Computed values

Crystal & Case & Functional & Remark & Result \\
\hline
Si at the coincidence interface of Ir(111) with Ti-terminated TiN(111) & one solute atom per 1.02 nm², matched at 16:13 surface cells, rotated by 13.9°, TiN strained by 0.8% and 0.8% & r2SCAN & this method missed its lab check; an idealized interface, with no sites tried inside the TiN; the conductor would break within itself first & Rice-Wang change in the work of separation per solute atom (negative if embrittling) (solute on the TiN fracture surface) 0.13 eV; change in the work of separation per area (solute on the TiN fracture surface) 0.02 J/m² \\
Co solute atom at the Σ3 (112) symmetric tilt grain boundary about [1-10] in fcc Cu & solute concentration at the boundary of 1 atom/0.63 nm² & RPBE & only its sign in r2SCAN was checked against measurements & Rice-Wang change in the work of separation per solute atom (negative if embrittling) (solute at its most stable site on either fracture surface) 0.00 eV \\
S at the Cu(111)/β-Si3N4(0001) coincidence interface & Γ = 1/0.50 atoms/nm², 9:1 interface supercell, twisted by 0°, Si3N4 lattice strained -0.3% and -0.3% & r2SCAN & this method missed its lab check; an idealized interface, with no sites tried inside the Si3N4; the conductor would break within itself first; the fracture surfaces are metastable; includes a transfer of charge that parted faces wouldn't have & Rice-Wang change in the work of separation per solute atom (negative if embrittling) (solute on the Si3N4 fracture surface) -0.42 eV; change in the work of separation per area (solute on the Si3N4 fracture surface) -0.14 J/m² \\
Si substituting for Al at the Σ3 (112)[1-10] symmetric tilt grain boundary in L12 Al3Sc & one solute atom per 1.64 nm² & PBEsol & not checked against measurements; the cut leaves faces that lie above the crystal's plain ones & Rice-Wang change in the work of separation per solute atom (negative if embrittling) (solute left where the cleavage finds it) -0.10 eV \\
C at the (10-11)[1-210] symmetric tilt grain boundary in hcp Ru & one solute atom per 0.66 nm² & RPBE & only its sign in r2SCAN was checked against measurements & Rice-Wang change in the work of separation per solute atom (negative if embrittling) (solute at its most stable site on either fracture surface) -1.67 eV \\
O at the coincidence interface of Cu(111) with Al-terminated α-Al2O3(0001) & one solute atom per 0.72 nm², matched at 13:4 surface cells, rotated by 13.9°, Al2O3 strained by -4.2% and -4.2% & PBEsol & the same calculation in r2SCAN missed its lab check; an idealized interface, with no sites tried inside the Al2O3; the cell's two interfaces act on each other across the thin layer; the fracture surfaces are metastable & Rice-Wang change in the work of separation per solute atom (negative if embrittling) (solute on the Cu fracture surface) -0.12 eV \\
Pd at the [001] Σ13 (510) symmetric tilt grain boundary in bcc Mo & solute concentration at the boundary of 1 atom/0.76 nm² & RPBE & only its sign in r2SCAN was checked against measurements & Rice-Wang change in the work of separation per solute atom (negative if embrittling) (solute at its most stable site on either fracture surface) -1.18 eV \\
cobalt solute at the Σ3[1-10](111) symmetrical tilt grain boundary in body-centered cubic niobium & solute concentration at the boundary of 1 atom/0.76 nm² & PBEsol & only its sign in r2SCAN was checked against measurements; a lower structure of the clean boundary exists & Rice-Wang change in the work of separation per solute atom (negative if embrittling) (solute left where the cleavage finds it) 0.66 eV \\
Al on the Si site at the (101) twin boundary in MnP-type NiSi & solute concentration at the boundary of 1 atom/1.01 nm² & RPBE & not checked against measurements; the fracture surfaces are metastable & Rice-Wang change in the work of separation per solute atom (negative if embrittling) (solute left where the cleavage finds it) 0.14 eV \\
Sb substitution for Si at the (112)[1-10] symmetric tilt GB in C11b-type MoSi2 & solute concentration at the boundary of 1 atom/0.82 nm² & PBEsol & not checked against measurements & Rice-Wang change in the work of separation per solute atom (negative if embrittling) (solute at its most stable site on either fracture surface) -1.76 eV \\
interstitial B at the coincidence interface of tetragonal MoSi2(110) with N-terminated TiN(111) & one solute atom per 0.71 nm², matched at 4:9 surface cells, rotated by 0.1°, TiN strained by 0.9% and 0.6% & r2SCAN & this method missed its lab check; an idealized interface, with no sites tried inside the TiN; the fracture surfaces are metastable & Rice-Wang change in the work of separation per solute atom (negative if embrittling) (solute on the TiN fracture surface) -0.95 eV; change in the work of separation per area (solute on the TiN fracture surface) -0.21 J/m² \\
B solute atom at the Σ3 (112) symmetric tilt grain boundary about [1-10] in fcc Rh & solute concentration at the boundary of 1 atom/0.71 nm² & RPBE & only its sign in r2SCAN was checked against measurements & Rice-Wang change in the work of separation per solute atom (negative if embrittling) (solute at its most stable site on either fracture surface) 0.20 eV \\
aluminum at the coincidence interface of rhodium (111) with silicon-terminated 3C-SiC(111) & Γ = 1/0.75 atoms/nm², 4:3 interface supercell, twisted by 30°, SiC lattice strained 0.7% and 0.7% & r2SCAN & this method missed its lab check; an idealized interface, with no sites tried inside the SiC; the conductor would break within itself first & Rice-Wang change in the work of separation per solute atom (negative if embrittling) (solute on the Rh fracture surface) -0.22 eV; change in the work of separation per area (solute on the Rh fracture surface) -0.05 J/m² \\
Cl-segregated Cu(111)/3C-SiC(-1-1-1) coincidence interface, C-terminated & Γ = 1/0.72 atoms/nm², 13:9 interface supercell, twisted by 13.9°, SiC lattice strained -1.4% and -1.4% & RPBE & the same calculation in r2SCAN missed its lab check; an idealized interface, with no sites tried inside the SiC; includes a transfer of charge that parted faces wouldn't have & Rice-Wang change in the work of separation per solute atom (negative if embrittling) (solute on the SiC fracture surface) -2.76 eV \\
S substituting for Ti at the metastable form of the coincidence interface of C54 TiSi2(001) with N-terminated TiN(111) & solute density one per 1.38 nm², 7:19 coincidence cell, 4.2° rotation, TiN strained by -3.1% and -3.6%, cell setting with a shortest and c longest & RPBE & the same calculation in r2SCAN missed its lab check; an idealized interface, with no sites tried inside the TiN; the clean interface may be only metastable; the fracture surfaces are metastable; the conductor would break within itself first & Rice-Wang change in the work of separation per solute atom (negative if embrittling) (solute on the TiSi2 fracture surface) -4.95 eV \\
N at the coincidence interface of Ir(111) with Si-terminated 3C-SiC(111) & one solute atom per 0.77 nm², matched at 4:3 surface cells, rotated by 30°, SiC strained by 1.9% and 1.9% & RPBE & the same calculation in r2SCAN missed its lab check; an idealized interface, with no sites tried inside the SiC; the conductor would break within itself first & Rice-Wang change in the work of separation per solute atom (negative if embrittling) (solute on the Ir fracture surface) -1.46 eV \\